| crystal | space group | method | G-modulus [GPa] | Young's modulus (Y) [GPa] |
|---|---|---|---|---|
| TaReO6 | Pc | r2SCAN | 44 | 106 |